{"formula": "orthorhombic CaNiIn2(001) surface", "sg": "Cmcm", "case": "15.0 Å thick film", "xc": "r2SCAN+rVV10", "remark": "doubtful: it includes the strain energy of another functional's geometry", "surface energy σ [J m⁻²]": 1.36}